{"compound": "bixbyite Sc2O3", "system": "vacancy–H complex (v_O–H_i), charge -1, atom: Sc with 1 H at 1.99 Å and 5 O at 2.08 to 2.26 Å, 2.0 Å from the defect", "method": "r2SCAN ΔSCF", "remark": "such values missed their lab check, which had only other elements", "core-level Sc 2p binding-energy shift (relative to the same site in the perfect crystal) [eV]": -1.64, "core-level Sc 2p binding-energy shift (relative to the mean over Sc's sites in the perfect crystal) [eV]": -1.66, "initial-state part of the Sc 2p shift (relative to the same site in the perfect crystal) [eV]": -0.55, "final-state (screening) part of the Sc 2p shift (relative to the same site in the perfect crystal) [eV]": -1.09}
{"compound": "bare zinc-blende ZnS(110)", "system": "recoil ejection of S from the surface, kick along the outward normal to the S atom, which has 4 S-Zn bonds to the surface and lies 2.05 Å below the highest atom, 1.22 nm² cell at 0 K", "method": "r2SCAN molecular dynamics", "remark": "not checked against measurements; it probably has to squeeze past another atom; from the kinematics of one elastic head-on hit from behind, so not a sputtering threshold", "minimum He ion energy to give the threshold recoil [eV]": 25.2, "minimum Ne ion energy to give the threshold recoil [eV]": 10.5, "minimum Ar ion energy to give the threshold recoil [eV]": 10.1, "minimum Kr ion energy to give the threshold recoil [eV]": 12.4, "minimum Xe ion energy to give the threshold recoil [eV]": 15.7, "minimum electron energy to give the threshold recoil [keV]": 129}
{"compound": "a Si vacancy near the interface of Si4O5N2 on Si(001)", "system": "1.0 Å into the Si from interface 1", "method": "HISS", "remark": "one site in one model; the same calculation in HSE06 missed its lab check", "transition level above valence band of Si (+1/0) [eV]": 0.70}
{"compound": "fluorine at the coincidence-lattice interface between Ru(0001) and the O-terminated (0001) face of α-quartz SiO2", "system": "one solute atom per 0.82 nm², matched at 13:4 surface cells, rotated by 13.9°, SiO2 strained by -0.9% and -0.9%", "method": "r2SCAN", "remark": "not checked against measurements; an idealized interface, with no sites tried inside the SiO2; a lower, rearranged form isn't counted; may depend strongly on the coverage; the fracture surfaces are metastable; the bare oxygen-rich face may have a lower form", "free-surface segregation energy from a substitutional site in bulk Ru (negative if bound) (solute on the Ru fracture surface) [eV]": -5.04}